DFT results

Calculations on NbSeBr (R3m) with r2SCAN shifted to the HSE06 gap yield a computed absorption threshold measured from the band-gap energy of 0.28 eV, a photon energy at which the direct absorption coefficient reaches 10 μm⁻¹ of 1.66 eV, a direct absorption coefficient at 589 nm of 27 per μm and an ideal solar cell efficiency for a 0.5 μm thick absorber with direct absorption only of 24.7 %.
Calculations on BiBrTe (P63mc, #186) with r2SCAN+rVV10 shifted to the HSE06 gap yield a computed absorption threshold measured from the band-gap energy of 0.25 eV, a photon energy at which the direct absorption coefficient reaches 10 μm⁻¹ of 2.53 eV, a direct absorption coefficient at 589 nm of 1.4 per μm and an ideal solar cell efficiency for a 0.5 μm thick absorber with direct absorption only of 21.6 %.
Calculations on K3CeSc3Se8 (R-3m) with r2SCAN+rVV10 shifted to the HSE06 gap yield a computed absorption threshold measured from the band-gap energy of 0.48 eV, a photon energy at which the direct absorption coefficient reaches 10 μm⁻¹ of 2.54 eV, a direct absorption coefficient at 589 nm of 0.20 per μm and an ideal solar cell efficiency for a 0.5 μm thick absorber with direct absorption only of 13.5 %.
Calculations on AuInS (P21/c, #14) with r2SCAN shifted to the HSE06 gap yield a computed absorption threshold measured from the band-gap energy of 0.13 eV, a photon energy at which the direct absorption coefficient reaches 10 μm⁻¹ of 1.87 eV, a direct absorption coefficient at 589 nm of 19 per μm and an ideal solar cell efficiency for a 0.5 μm thick absorber with direct absorption only of 28.2 %.
With r2SCAN+rVV10 shifted to the HSE06 gap, we obtain for Br2S2V (P-1, #2) a computed absorption threshold measured from the band-gap energy of 0.10 eV, a photon energy at which the direct absorption coefficient reaches 10 μm⁻¹ of 3.11 eV, a direct absorption coefficient at 589 nm of 0.00 per μm and an ideal solar cell efficiency for a 0.5 μm thick absorber with direct absorption only of 10.1 %.
With r2SCAN+rVV10 shifted to the HSE06 gap, we obtain for O2Pb2RaTe (P21/m, #11) a computed absorption threshold measured from the band-gap energy of 0.27 eV, a photon energy at which the direct absorption coefficient reaches 10 μm⁻¹ of 2.69 eV, a direct absorption coefficient at 589 nm of 0.00 per μm and an ideal solar cell efficiency for a 0.5 μm thick absorber with direct absorption only of 12.4 %.
With r2SCAN+rVV10 shifted to the HSE06 gap, we obtain for Cs3HoNd2Te6 (C2/m, #12) (remark: 4f levels left out) a computed absorption threshold measured from the band-gap energy of 0.78 eV, a photon energy at which the direct absorption coefficient reaches 10 μm⁻¹ of 2.76 eV, a direct absorption coefficient at 589 nm of 0.00 per μm and an ideal solar cell efficiency for a 0.5 μm thick absorber with direct absorption only of 6.6 %.
Calculations on GdIrI6 (C2) with r2SCAN+rVV10 shifted to the HSE06 gap yield a computed absorption threshold measured from the band-gap energy of 0.26 eV, a photon energy at which the direct absorption coefficient reaches 10 μm⁻¹ of 2.93 eV, a direct absorption coefficient at 589 nm of 0.00 per μm and an ideal solar cell efficiency for a 0.5 μm thick absorber with direct absorption only of 7.1 %.
Calculations on Co2Rb2RhS4 (Fmmm, #69) with r2SCAN shifted to the HSE06 gap yield a computed absorption threshold measured from the band-gap energy of 0.07 eV, a photon energy at which the direct absorption coefficient reaches 10 μm⁻¹ of 1.70 eV, a direct absorption coefficient at 589 nm of 27 per μm and an ideal solar cell efficiency for a 0.5 μm thick absorber with direct absorption only of 28.6 %.
With r2SCAN+rVV10 shifted to the HSE06 gap, we obtain for C13H15ClO (P-1, #2) a computed absorption threshold measured from the band-gap energy of 0.01 eV, a photon energy at which the direct absorption coefficient reaches 10 μm⁻¹ of 3.52 eV, a direct absorption coefficient at 589 nm of 0.00 per μm and an ideal solar cell efficiency for a 0.5 μm thick absorber with direct absorption only of 1.2 %.
Calculations on Na4Pu3S8Sc (R-3m, #166) with r2SCAN shifted to the HSE06 gap yield a computed absorption threshold measured from the band-gap energy of 0.00 eV, a photon energy at which the direct absorption coefficient reaches 10 μm⁻¹ of 2.26 eV, a direct absorption coefficient at 589 nm of 0.00 per μm and an ideal solar cell efficiency for a 0.5 μm thick absorber with direct absorption only of 20.0 %.
With r2SCAN shifted to the HSE06 gap, we obtain for Cu3In3O8 (P21/c, #14) a computed absorption threshold measured from the band-gap energy of 0.00 eV, a photon energy at which the direct absorption coefficient reaches 10 μm⁻¹ of 2.09 eV, a direct absorption coefficient at 589 nm of 12 per μm and an ideal solar cell efficiency for a 0.5 μm thick absorber with direct absorption only of 22.0 %.
Calculations on K4CeHo3O8 (R-3m) with r2SCAN+U shifted to the HSE06 gap (remark: 4f levels left out) yield a computed absorption threshold measured from the band-gap energy of 0.69 eV, a photon energy at which the direct absorption coefficient reaches 10 μm⁻¹ of 6.32 eV, a direct absorption coefficient at 589 nm of 0.00 per μm and an ideal solar cell efficiency for a 0.5 μm thick absorber with direct absorption only of 5.2 %.
With r2SCAN+rVV10 shifted to the HSE06 gap, we obtain for In2Li2STe3 (C2, #5) a computed absorption threshold measured from the band-gap energy of 0.09 eV, a photon energy at which the direct absorption coefficient reaches 10 μm⁻¹ of 2.91 eV, a direct absorption coefficient at 589 nm of 0.00 per μm and an ideal solar cell efficiency for a 0.5 μm thick absorber with direct absorption only of 14.4 %.
Calculations on GaSeSi (R-3m, #166) with r2SCAN+rVV10 shifted to the HSE06 gap yield a computed absorption threshold measured from the band-gap energy of 0.20 eV, a photon energy at which the direct absorption coefficient reaches 10 μm⁻¹ of 3.20 eV, a direct absorption coefficient at 589 nm of 1.5 per μm and an ideal solar cell efficiency for a 0.5 μm thick absorber with direct absorption only of 23.0 %.
Calculations on Co3Cs2F12Sc (P-1, #2) with r2SCAN+U shifted to the HSE06 gap yield a computed absorption threshold measured from the band-gap energy of 0.01 eV, a photon energy at which the direct absorption coefficient reaches 10 μm⁻¹ of 2.81 eV, a direct absorption coefficient at 589 nm of 0.00 per μm and an ideal solar cell efficiency for a 0.5 μm thick absorber with direct absorption only of 16.7 %.
With r2SCAN+rVV10 shifted to the HSE06 gap, we obtain for BiGaO4Tl2 (Pmn21, #31) a computed absorption threshold measured from the band-gap energy of 0.56 eV, a photon energy at which the direct absorption coefficient reaches 10 μm⁻¹ of 3.16 eV, a direct absorption coefficient at 589 nm of 0.00 per μm and an ideal solar cell efficiency for a 0.5 μm thick absorber with direct absorption only of 7.4 %.
With r2SCAN shifted to the HSE06 gap, we obtain for AgCuO2 (P21/c, #14) a computed absorption threshold measured from the band-gap energy of 0.40 eV, a photon energy at which the direct absorption coefficient reaches 10 μm⁻¹ of 1.37 eV, a direct absorption coefficient at 589 nm of 35 per μm and an ideal solar cell efficiency for a 0.5 μm thick absorber with direct absorption only of 21.1 %.
With r2SCAN shifted to the HSE06 gap, we obtain for AlBCu2Se4 (I-4, #82) a computed absorption threshold measured from the band-gap energy of 0.15 eV, a photon energy at which the direct absorption coefficient reaches 10 μm⁻¹ of 3.37 eV, a direct absorption coefficient at 589 nm of 0.00 per μm and an ideal solar cell efficiency for a 0.5 μm thick absorber with direct absorption only of 7.5 %.
With r2SCAN+rVV10 shifted to the HSE06 gap, we obtain for LiNa2PaSe4 (P2/m, #10) a computed absorption threshold measured from the band-gap energy of 0.21 eV, a photon energy at which the direct absorption coefficient reaches 10 μm⁻¹ of 2.60 eV, a direct absorption coefficient at 589 nm of 0.00 per μm and an ideal solar cell efficiency for a 0.5 μm thick absorber with direct absorption only of 13.5 %.
Calculations on BiLi2O6Pu (R-3, #148) with r2SCAN shifted to the HSE06 gap yield a computed absorption threshold measured from the band-gap energy of 0.00 eV, a photon energy at which the direct absorption coefficient reaches 10 μm⁻¹ of 2.24 eV, a direct absorption coefficient at 589 nm of 0.00 per μm and an ideal solar cell efficiency for a 0.5 μm thick absorber with direct absorption only of 20.3 %.
With r2SCAN shifted to the HSE06 gap, we obtain for O9YZr4 (P1, #1) a computed absorption threshold measured from the band-gap energy of 0.13 eV, a photon energy at which the direct absorption coefficient reaches 10 μm⁻¹ of 1.26 eV, a direct absorption coefficient at 589 nm of 12 per μm and an ideal solar cell efficiency for a 0.5 μm thick absorber with direct absorption only of 27.0 %.
With r2SCAN shifted to the HSE06 gap, we obtain for YbThSi2O7 (C2) a computed absorption threshold measured from the band-gap energy of 0.12 eV, a photon energy at which the direct absorption coefficient reaches 10 μm⁻¹ of 2.49 eV, a direct absorption coefficient at 589 nm of 7.1 per μm and an ideal solar cell efficiency for a 0.5 μm thick absorber with direct absorption only of 23.6 %.
With r2SCAN shifted to the HSE06 gap+SOC, we obtain for Bi3S6Sc (R-3, #148) a computed absorption threshold measured from the band-gap energy of 0.07 eV, a photon energy at which the direct absorption coefficient reaches 10 μm⁻¹ of 2.17 eV, a direct absorption coefficient at 589 nm of 7.0 per μm and an ideal solar cell efficiency for a 0.5 μm thick absorber with direct absorption only of 24.1 %.
Calculations on Ca2AgUS5 (Cmc21) with r2SCAN shifted to the HSE06 gap yield a computed absorption threshold measured from the band-gap energy of 0.24 eV, a photon energy at which the direct absorption coefficient reaches 10 μm⁻¹ of 2.66 eV, a direct absorption coefficient at 589 nm of 1.4 per μm and an ideal solar cell efficiency for a 0.5 μm thick absorber with direct absorption only of 19.8 %.
Calculations on AgAlO2 (I-42d, #122) with r2SCAN shifted to the HSE06 gap yield a computed absorption threshold measured from the band-gap energy of 0.45 eV, a photon energy at which the direct absorption coefficient reaches 10 μm⁻¹ of 5.26 eV, a direct absorption coefficient at 589 nm of 0.00 per μm and an ideal solar cell efficiency for a 0.5 μm thick absorber with direct absorption only of 6.4 %.
Calculations on BaBi2CaMg (Cmc21, #36) with r2SCAN+rVV10 shifted to the HSE06 gap yield a computed absorption threshold measured from the band-gap energy of 0.67 eV, a photon energy at which the direct absorption coefficient reaches 10 μm⁻¹ of 1.96 eV, a direct absorption coefficient at 589 nm of 19 per μm and an ideal solar cell efficiency for a 0.5 μm thick absorber with direct absorption only of 12.2 %.
Calculations on O6PbVW (C2, #5) with r2SCAN+U shifted to the HSE06 gap yield a computed absorption threshold measured from the band-gap energy of 0.24 eV, a photon energy at which the direct absorption coefficient reaches 10 μm⁻¹ of 2.77 eV, a direct absorption coefficient at 589 nm of 0.00 per μm and an ideal solar cell efficiency for a 0.5 μm thick absorber with direct absorption only of 8.9 %.
With r2SCAN shifted to the HSE06 gap, we obtain for MgGeP2 (I-42d) a computed absorption threshold measured from the band-gap energy of 0.66 eV, a photon energy at which the direct absorption coefficient reaches 10 μm⁻¹ of 2.92 eV, a direct absorption coefficient at 589 nm of 0.00 per μm and an ideal solar cell efficiency for a 0.5 μm thick absorber with direct absorption only of 6.1 %.
With r2SCAN shifted to the HSE06 gap, we obtain for CuIMnO6 (P42nm, #102) a computed absorption threshold measured from the band-gap energy of 0.26 eV, a photon energy at which the direct absorption coefficient reaches 10 μm⁻¹ of 2.01 eV, a direct absorption coefficient at 589 nm of 46 per μm and an ideal solar cell efficiency for a 0.5 μm thick absorber with direct absorption only of 19.2 %.
With r2SCAN shifted to the HSE06 gap, we obtain for CoMo2S4 (C2/c, #15) a computed absorption threshold measured from the band-gap energy of 0.00 eV, a photon energy at which the direct absorption coefficient reaches 10 μm⁻¹ of 1.06 eV, a direct absorption coefficient at 589 nm of 26 per μm and an ideal solar cell efficiency for a 0.5 μm thick absorber with direct absorption only of 31.6 %.
With r2SCAN shifted to the HSE06 gap+SOC, we obtain for Ca2Pb (Pnma) a computed absorption threshold measured from the band-gap energy of 0.61 eV, a photon energy at which the direct absorption coefficient reaches 10 μm⁻¹ of 1.24 eV, a direct absorption coefficient at 589 nm of 68 per μm and an ideal solar cell efficiency for a 0.5 μm thick absorber with direct absorption only of 1.9 %.